{"compound": "CoNi2Si6", "space_group": "P-3m1", "system": "neutral Ni vacancy, 36-atom cell, from the pure elements", "method": "LDA", "remark": "doubtful: it includes the strain energy of another functional's geometry", "formation energy E_f [eV]": 3.0}
{"compound": "Al2YLaO6", "space_group": "R32", "system": "neutral Al vacancy, 40-site supercell, all Δμ = 0 relative to the elemental phases", "method": "PBE", "formation energy E_f [eV]": 11.6}
{"compound": "CrO3", "space_group": "Ama2", "system": "neutral O vacancy (site 1 of 3), supercell of 32 atoms, under oxygen-rich conditions", "method": "r2SCAN", "remark": "doubtful: it includes the strain energy of another functional's geometry", "formation energy E_f [eV]": 1.1}
{"compound": "InScN2", "space_group": "R-3m", "system": "neutral antisite Sc on the In sublattice, 32-site supercell, all Δμ = 0 relative to the elemental phases", "method": "r2SCAN", "formation energy E_f [eV]": -4.3}
{"compound": "HfZr2TiO8", "space_group": "Pm", "system": "neutral O vacancy (site 5 of 8), 24-atom cell, from the pure elements", "method": "r2SCAN", "remark": "doubtful: it includes the strain energy of another functional's geometry", "formation energy E_f [eV]": 5.1}
{"compound": "NbTaC2", "space_group": "R-3m", "system": "neutral H at an interstitial site, 28-site supercell, all Δμ = 0 relative to the elemental phases", "method": "r2SCAN", "remark": "doubtful: it includes the strain energy of another functional's geometry", "formation energy E_f [eV]": 2.0}
{"compound": "Na2NBr", "space_group": "P-6m2", "system": "neutral He at an interstitial site, 32-site supercell, all Δμ = 0 relative to the elemental phases", "method": "AM05", "remark": "doubtful: it includes the strain energy of another functional's geometry", "formation energy E_f [eV]": 0.4}
{"compound": "TiSc3N4", "space_group": "Pm-3m", "system": "neutral N vacancy (next to 6 Sc), 32-site supercell, all Δμ = 0 relative to the elemental phases", "method": "PBEsol", "formation energy E_f [eV]": 4.0}